DFT results

When a surface Ru atom (bonded to H, 6 Al and 4 Ru, and to C of the adsorbate; 0.1 Å above the adsorbate-free surface's top heavy atom; one of 2 alike) beside intact adsorbed Sn(NMe2)4 on bare RuAl(110) (coverage 1.00 per nm²) is calculated with RPBE ΔSCF on r2SCAN+rVV10 geometries (remark: its lab check passed, but had no case like this; partly dissociated, with a bond stretched by over 18%; at best metastable, as a reacted form is lower), the core-level Ru 3d5/2 binding-energy shift (relative to the substrate's own line) is 0.04 eV.